Calculated properties

tetragonal Cu3Ba2LuO6 (space group P4/mmm), (110)-plane biaxial strain: -2%; DFT-r2SCAN; strain normal to the (110) plane: 1.101 %
tetragonal TaVO4 (space group I-4m2), (110)-plane biaxial strain: -3%; DFT-PBEsol; strain normal to the (110) plane: 3.187 %
rutile TiO2 (space group P42/mnm), +3% biaxial strain in the (110) plane; DFT (LDA); strain normal to the (110) plane: -1.094 %
tetragonal TeSe2 (space group P4_32_12), (110)-plane biaxial strain: +1%; DFT-PBE; strain normal to the (110) plane: -0.334 %
anatase-type ZrO2 (space group I41/amd), -3% biaxial strain in the (110) plane; DFT-PBEsol; strain normal to the (110) plane: 3.834 %
tetragonal barium peroxide, (110)-plane biaxial strain: -1%; DFT-PBE; strain normal to the (110) plane: 0.654 %
tetragonal ZrHfSi2O8 (space group I-4m2), (110)-plane biaxial strain: -4.5%; DFT-PBEsol; strain normal to the (110) plane: 5.471 %
Ni5Au3 (space group I4/mmm), -3% biaxial strain in the (110) plane; DFT-PBE; strain normal to the (110) plane: 3.744 %